Calculated properties

Formula	Case	Functional	Remark	Result
the reaction HF* → F* + H* on Ir(100)	-	rev-vdW-DF2	not checked against measurements	ΔEr (each adsorbed species calculated separately) -0.46 eV
surface reaction HCOOH* → COOH* + H* over Rh(111) in the presence of 1.3 adsorbed acac groups per nm²	1.57 nm² cell, acac: acetylacetonate	RPBE//rev-vdW-DF2	not checked against measurements	ΔEr (each adsorbed species calculated separately) -0.64 eV
reaction Zr(CH3CH(CH2)CH3)Cp2Cl* → ZrCp2Cl* + CH3CH(CH2)CH3* on Al-terminated D023-ZrAl3(110)	-	r2SCAN+rVV10//rev-vdW-DF2	this method puts whole depositions too far uphill	ΔEr (each adsorbed species calculated separately) -0.68 eV
HCOOH* → COOH* + H* on Mo(110) already carrying 10.7 × 10¹⁴ CO/cm²	cell cross-section 1.12 nm^2	r2SCAN+rVV10//rev-vdW-DF2	not checked against measurements	ΔEr (each adsorbed species calculated separately) -0.58 eV
the reaction SiClF3* → SiF3* + Cl* on Si-terminated HfSi(210) (axes b < c < a)	-	optB88-vdW//rev-vdW-DF2	not checked against measurements	ΔEr (each adsorbed species calculated separately) -1.47 eV
otherwise adsorbate-free GaP(110) surface	reaction PHC(CH3)3* → PH* + H* + CH2C(CH3)2(g) (β-hydride elimination; the group's β H atom goes to a surface P atom that is bonded to its site) at two bonded surface atoms (Ga-PHC(CH3)3 and P-H), periodic surface cell, 1.25 nm²	HSE06-D3(BJ)//r2SCAN+rVV10	not checked against measurements	ΔE_rxn (separated products) 1.77 eV; reaction energy to the adsorbed products, before desorption 1.21 eV; desorption energy of the gaseous product 0.56 eV
elementary step Al(CH3)2ClI(ads) + Cu(ads) → Al(CH3)ClI(ads) + Cu(CH3)(ads) on η2-CuAl(001) (Al/Cu termination, axes b < c < a)	-	optB88-vdW//rev-vdW-DF2	this method puts whole depositions too far uphill	ΔEr (each adsorbed species calculated separately) -0.51 eV
the reaction Ru(acac)2(CO)2* + O* → Ru(acac)(CO)2* + CH3C(O)2CHC(CH3)O* on Ru(10-11)	acac: acetylacetonate	optB88-vdW//rev-vdW-DF2	this method puts whole depositions too far uphill	ΔEr (each adsorbed species calculated separately) -0.30 eV